r2SCAN + spin-orbit coupling predicts that CsKNa2S2 (P4mm) has a valence-band spin splitting of 0.00 meV and a SOC-induced conduction-band spin splitting of 0.00 meV.

r2SCAN + spin-orbit coupling predicts that K2CdCr2O8·2H2O (P-1) has a valence-band spin splitting of 0.00 meV, a k-linear spin-splitting coefficient of the valence band of 0.00 eV Å, a SOC-induced conduction-band spin splitting of 0.00 meV and a k-linear conduction-band spin-splitting coefficient of 0.00 eV Å.

r2SCAN + spin-orbit coupling predicts that RbLi3Se2 (C2/m) has a valence-band spin splitting of 0.00 meV, a k-linear spin-splitting coefficient of the valence band of 0.00 eV Å, a SOC-induced conduction-band spin splitting of 0.00 meV and a k-linear conduction-band spin-splitting coefficient of 0.00 eV Å.

r2SCAN + spin-orbit coupling predicts that Fr2InBr5 (I4mm) has a valence-band spin splitting of 18 meV, a k-linear spin-splitting coefficient of the valence band of 0.09 eV Å and a SOC-induced conduction-band spin splitting of 0.00 meV.

r2SCAN + spin-orbit coupling gives KYZnBr6 (P-31c) a valence-band spin splitting of 0.00 meV, a k-linear spin-splitting coefficient of the valence band of 0.00 eV Å, a SOC-induced conduction-band spin splitting of 0.00 meV and a k-linear conduction-band spin-splitting coefficient of 0.00 eV Å.

r2SCAN + spin-orbit coupling predicts that FrRbH2 (P4/mmm) has a valence-band spin splitting of 0.00 meV, a k-linear spin-splitting coefficient of the valence band of 0.00 eV Å, a SOC-induced conduction-band spin splitting of 0.00 meV and a k-linear conduction-band spin-splitting coefficient of 0.00 eV Å.

r2SCAN + spin-orbit coupling gives RbKSbF5 (Cmcm) a valence-band spin splitting of 0.00 meV, a k-linear spin-splitting coefficient of the valence band of 0.00 eV Å, a SOC-induced conduction-band spin splitting of 0.00 meV and a k-linear conduction-band spin-splitting coefficient of 0.00 eV Å.

r2SCAN + spin-orbit coupling gives C15H15ClO6 (P21) a valence-band spin splitting of 0.00 meV and a SOC-induced conduction-band spin splitting of 0.00 meV.

r2SCAN + spin-orbit coupling gives CaAgTaS4 (Cmcm) a valence-band spin splitting of 0.00 meV, a k-linear spin-splitting coefficient of the valence band of 0.00 eV Å, a SOC-induced conduction-band spin splitting of 0.00 meV and a k-linear conduction-band spin-splitting coefficient of 0.00 eV Å.

r2SCAN + spin-orbit coupling gives K2TlPaSe4 (P2/m) a valence-band spin splitting of 0.00 meV, a k-linear spin-splitting coefficient of the valence band of 0.00 eV Å, a SOC-induced conduction-band spin splitting of 0.00 meV and a k-linear conduction-band spin-splitting coefficient of 0.00 eV Å.

r2SCAN + spin-orbit coupling gives SbO2F (C2/c) a valence-band spin splitting of 0.00 meV, a k-linear spin-splitting coefficient of the valence band of 0.00 eV Å, a SOC-induced conduction-band spin splitting of 0.00 meV and a k-linear conduction-band spin-splitting coefficient of 0.00 eV Å.

r2SCAN + spin-orbit coupling predicts that CaBi2O5 (C2/c) has a valence-band spin splitting of 0.00 meV, a k-linear spin-splitting coefficient of the valence band of 0.00 eV Å, a SOC-induced conduction-band spin splitting of 0.00 meV and a k-linear conduction-band spin-splitting coefficient of 0.00 eV Å.

r2SCAN + spin-orbit coupling gives K2TlCdCl5 (Immm) a valence-band spin splitting of 0.00 meV, a k-linear spin-splitting coefficient of the valence band of 0.00 eV Å, a SOC-induced conduction-band spin splitting of 0.00 meV and a k-linear conduction-band spin-splitting coefficient of 0.00 eV Å.

r2SCAN + spin-orbit coupling predicts that C16H14N4O5 (P-1) has a valence-band spin splitting of 0.00 meV, a k-linear spin-splitting coefficient of the valence band of 0.00 eV Å, a SOC-induced conduction-band spin splitting of 0.00 meV and a k-linear conduction-band spin-splitting coefficient of 0.00 eV Å.

r2SCAN + spin-orbit coupling predicts that C22H16F6N4O8S2U (P-1) has a valence-band spin splitting of 0.00 meV, a k-linear spin-splitting coefficient of the valence band of 0.00 eV Å, a SOC-induced conduction-band spin splitting of 0.00 meV and a k-linear conduction-band spin-splitting coefficient of 0.00 eV Å.

r2SCAN + spin-orbit coupling gives Sr2AgP (R-3m) a valence-band spin splitting of 0.00 meV, a k-linear spin-splitting coefficient of the valence band of 0.00 eV Å, a SOC-induced conduction-band spin splitting of 0.00 meV and a k-linear conduction-band spin-splitting coefficient of 0.00 eV Å.

r2SCAN + spin-orbit coupling gives AgScGeS3 (Cmcm) a valence-band spin splitting of 0.00 meV, a k-linear spin-splitting coefficient of the valence band of 0.00 eV Å, a SOC-induced conduction-band spin splitting of 0.00 meV and a k-linear conduction-band spin-splitting coefficient of 0.00 eV Å.

r2SCAN + spin-orbit coupling gives Na3AlSb2 (Ibam) a valence-band spin splitting of 0.00 meV, a k-linear spin-splitting coefficient of the valence band of 0.00 eV Å, a SOC-induced conduction-band spin splitting of 0.00 meV and a k-linear conduction-band spin-splitting coefficient of 0.00 eV Å.

r2SCAN + spin-orbit coupling predicts that CaLaAlO4 (I4mm) has a valence-band spin splitting of 0.00 meV and a SOC-induced conduction-band spin splitting of 0.00 meV.

r2SCAN + spin-orbit coupling predicts that C8H9N3 (P21/c) has a valence-band spin splitting of 0.00 meV, a k-linear spin-splitting coefficient of the valence band of 0.00 eV Å, a SOC-induced conduction-band spin splitting of 0.00 meV and a k-linear conduction-band spin-splitting coefficient of 0.00 eV Å.

r2SCAN + spin-orbit coupling predicts that Pd2As2O7 (C2/m) has a valence-band spin splitting of 0.00 meV, a k-linear spin-splitting coefficient of the valence band of 0.00 eV Å, a SOC-induced conduction-band spin splitting of 0.00 meV and a k-linear conduction-band spin-splitting coefficient of 0.00 eV Å.

r2SCAN + spin-orbit coupling gives Ba3Pt2ZrO9 (P63/mmc) a valence-band spin splitting of 0.00 meV, a k-linear spin-splitting coefficient of the valence band of 0.00 eV Å, a SOC-induced conduction-band spin splitting of 0.00 meV and a k-linear conduction-band spin-splitting coefficient of 0.00 eV Å.

r2SCAN + spin-orbit coupling predicts that Li2TeBr6 (P-31m) has a valence-band spin splitting of 0.00 meV, a k-linear spin-splitting coefficient of the valence band of 0.00 eV Å, a conduction-band split-off energy of 0.56 eV, a SOC-induced conduction-band spin splitting of 0.00 meV and a k-linear conduction-band spin-splitting coefficient of 0.00 eV Å.

r2SCAN + spin-orbit coupling predicts that Li2Ca5F12 (C2/m) has a valence-band spin splitting of 0.00 meV, a k-linear spin-splitting coefficient of the valence band of 0.00 eV Å, a SOC-induced conduction-band spin splitting of 0.00 meV and a k-linear conduction-band spin-splitting coefficient of 0.00 eV Å.